- C20H18 (C2), ε_biax = +3.6% in the (001) plane, all other strains zero: HLE16 calculated lowest direct band-gap energy E_dir 3.475 eV
- Sr3Ga3Ge2TaO14 (P321), +2% isotropic strain within the (0001) plane: DFT (r2SCAN) calculated lowest direct band-gap energy E_dir 4.233 eV
- Sb3As5O14 (P-1): DFT (PBEsol) calculated lowest direct band-gap energy E_dir 2.453 eV
- CuGaSi2O6 (R3): WC calculated lowest direct band-gap energy E_dir 0.637 eV